DFT results

## the gas-phase ion-pair formation e⁻ + Pt(CO)3(PMe3) → Pt(CO)2(PMe3)⁻ + CO⁺ + e⁻
r²SCAN-D4//ωB97X-D3(BJ) results
remark: not checked against measurements
Eth (thermochemical, 0 K): 14.05 eV